r2SCAN+U gives V6O11F (space group Pm) an electron effective mass m* of 1.80 m_0. r2SCAN+rVV10 predicts that ZnBeTe2 (space group Cm) has an electron effective mass m* of 0.44 m_0. r2SCAN+rVV10 predicts that CsTlI₄ (space group #14) has an electron effective mass m* of 0.75 m_0. r2SCAN+rVV10 gives BaSiP₂ (space group #122) an electron effective mass m* of 0.47 m_0.